ScPdAg [#107] was studied in SCAN, where its atomic volume equals 17.5 Å³/atom.
Mg2ZnHg3Se3Te3 [Cm] was studied in HSE06, where its lowest zone-center optical phonon frequency (negative if imaginary) equals 29.30 cm^-1.
Mg2CdZnSe4 [Cm] (-1.6% biaxial strain in the (001) plane) was studied in rMGGAC, where its calculated minimum direct band gap equals 2.927 eV.
Within PBEsol, Sb4O4TeS [#65] is found to have an atomic volume of 17.1 Å³/atom.
MnC2N2S2 [#2] was studied in rVV10, where its a-axis lattice constant equals 3.914 angstrom, its b equals 5.674 angstrom, its c equals 6.031 angstrom, its volumetric mass density equals 2.307 g/cm3 and its mean nearest-neighbor separation equals 1.432 angstrom.
TiAg3 [#194] (biaxial ε_∥ = -1%, (0001) plane) was studied in r²SCAN, where its average DOS within approximately ±0.2 eV of the Fermi level equals 0.730 states/eV per atom, its spin polarization near E_F equals 40.01 % and its maximum local spin moment equals 1.246 μ_B.
Within SCAN+rVV10, RuCo2Ni2 [R-3m] is found to have an average DOS within approximately ±0.2 eV of the Fermi level of 1.074 states/eV per atom, a spin polarization near E_F of -40.01 % and a maximum local spin moment of 1.918 μ_B.
Within PET-OMat-S (machine-learned potential), SnGe [R-3m] (-2% biaxial strain in the (0001) plane) is found to have a strain energy E_s of 6.328 meV per atom and an average in-plane stress (tensile positive) of -1.637 GPa.